Simulation summary

AlRu4Ta2Ti (P4/mmm), (110) surface plane, d_slab = 10.9 Å / HSEsol / calculated bandgap 0.00 eV
Mo2W3S10 (Cm), isolated sheet, 1L / r2SCAN+D3(BJ) / ionisation energy 6.01 eV
La2Sb (P4/nmm), (101) surface plane, d_slab = 16.4 Å / mBEEF (remark: doubtful: it includes the strain energy of another functional's geometry) / surface energy per unit area 0.88 J/m2
C54 Al2Ru, Ag on the Al site (Ag_Al), site fraction 1/16 / r²SCAN / lattice constant a 4.704 angstrom / b lattice parameter 8.003 angstrom / c-axis length 8.872 angstrom / average bond length at the dopant site (10 nearest neighbors) 2.687 angstrom / volume change per atom 1.249 %
GaSc5Te4 (I4/m), neutral Sc vacancy defect (Vac_Sc) (next to 1 Ga and 5 Te), 30-atom cell, chemical potentials of the pure elements / GGA-PBEsol / E_form 1.48 eV
NbTa2TiC4 (P4/mmm) / HSE12 / density of states within about 0.4 eV of the Fermi energy 0.244 states/eV per atom
Al6Cu2Ni3Co (Amm2), Si on the Al site (Si_Al) (next to 6 Al, 2 Cu and 6 Ni), site fraction 1/12 / SevenNet-l3i5 (machine-learned potential) (remark: doubtful: it relaxed to a cell whose proportions differ from the given one's by over 8%) / substitution energy 0.65 eV
MnFe2ZnN (P4/mmm) / GGA-PBEsol / density of states within about 0.4 eV of the Fermi energy 0.878 states/eV per atom / spin polarisation near the Fermi level -14.28 % / Hill shear modulus 119.0 GPa / Young's modulus (Voigt–Reuss–Hill average) 304.3 GPa / elastic stiffness coefficient c11 404.2 GPa / elastic stiffness coefficient c12 124.4 GPa
Zr2NbPd (P4/mmm) / v2-sregTM / density of states within about 0.2 eV of the Fermi energy 0.823 states/eV per atom / Fermi-surface average of v_F 3.657 10⁵ m/s
RuLaBa2O6 (P-1), Lu on the Ba site (Lu_Ba), site fraction 1/6 / r²SCAN (remark: not the ground state) / lattice constant a 5.943 angstrom / b lattice parameter 6.031 angstrom / c-axis length 6.056 angstrom / average bond length at the dopant site (12 nearest neighbors) 2.904 angstrom / volume change per atom -2.680 %
Al2GaIn3N4P2 (C2) / SevenNet-l3i5 (machine-learned potential) / aggregate compressional wave velocity V_P 5.602 km s⁻¹ / polycrystalline shear wave velocity 2.752 km s⁻¹ / Debye characteristic temperature from elastic data 363.2 K
SrSbO2Cl (P21/m), (010) surface plane, d_slab = 12.5 Å / WC / calculated min. direct gap 3.288 eV
AlGa3Ag (P63mc), (10-10) surface plane, d_slab = 5.1 Å / GGA-PBEsol / surface energy per unit area 0.70 J/m2
rock-salt yttrium monoselenide (Fm-3m), (001) surface plane, d_slab = 14.2 Å / r²SCAN / surface energy per unit area 0.46 J/m2
Cu3Co3Ta2 (Cm) / PET-OMat-S (machine-learned potential) / Hill shear modulus 77.35 GPa / Young's modulus (Voigt–Reuss–Hill average) 205.2 GPa / ν_H 0.327 / aggregate compressional wave velocity V_P 5.017 km s⁻¹ / polycrystalline shear wave velocity 2.546 km s⁻¹ / Debye characteristic temperature from elastic data 364.3 K
Ir2TaMg (P4/mmm), (110) surface plane, d_slab = 4.2 Å / LDA / WF 4.34 eV